Simulation summary

Calculations on the reaction O-H* + Hf(OtBu)4 → O-Hf(OtBu)3* + tBuOH (Hf(OtBu)4 = tetrakis(tert-butoxo)hafnium) at a full inhibitor layer of acetic acid (bound by AcOH + OH* → C2H3O2* + H2O; 3.4 per nm²), less one molecule per cell, on a-SiO2 with a surface OH coverage of 4.1 per nm² (1.45 nm² surface unit cell, gas-phase pressure of 10 Pa) with transition-state theory on rev-vdW-DF2//r²SCAN+rVV10 (remark: not checked against measurements; an unconfirmed saddle; one patch of a glass that a learned potential made; the slab has a lower form; with estimated vibrations) yield a kB T² d ln k/dT for the reaction from the adsorbed state at 250 °C of 0.36 eV, a common logarithm of the forward reaction rate coefficient (per second, from the adsorbed state) at 250 °C of 9.6, a base-10 logarithm of the reverse rate coefficient in s⁻¹ at 250 °C of 8.1 and a log10 γ (γ = reaction probability per collision) at 250 °C of -5.0.